DFT results

Task: estimate the HSE12s result for ordered Sr$_{0.5}$Ca$_{0.5}$Se$_2$ [P4/nbm, no. 125] (constrained to the SrCaTe$_4$ lattice).
Answer: power reflection coefficient at 589 nm 18.88 %, n(589 nm) 2.537, 589 nm extinction coefficient 0.001, n(193 nm) 2.133 and 193 nm extinction coefficient 2.197